crystal  symmetry  case  method  result  measured
orthorhombic InGa2As2Sb  Imm2, no. 44  (100) slab, film thickness 4.2 Å  HSE06 hybrid DFT  electron affinity 3.44 eV  -
rhombohedral ordered Mg0.5Hg0.5I  R-3m, no. 166  (11-20) slab, film thickness 10.2 Å  HSE06 hybrid DFT  ionization energy 6.08 eV  -
monoclinic Fe3Pt4Ni2  C2/m, no. 12  (100) slab, film thickness 7.8 Å  r2SCAN meta-GGA  net moment 1.45 μB/atom  -
monoclinic AlSb  Cm, no. 8  (010) slab, film thickness 8.0 Å  WC  work function 4.27 eV  AlSb (zincblende, F-43m): work function 4.86 eV